YCuAl (Pnma, orthorhombic) was studied in r2SCAN, where its mean Bader atomic volume of yttrium equals 16.3 Å3, its mean Bader atomic volume of copper equals 24.4 Å3 and its mean Bader atomic volume of aluminum equals 16.9 Å3.
SnP4 (P2_1/c, monoclinic) was studied in r2SCAN, where its single-crystal elastic constant C44 equals 28.5 GPa, its single-crystal elastic constant C55 equals 19.5 GPa, its single-crystal elastic constant C66 equals 27.5 GPa, its single-crystal elastic constant C15 equals 2.8 GPa, its single-crystal elastic constant C25 equals -0.5 GPa and its single-crystal elastic constant C35 equals -2.7 GPa.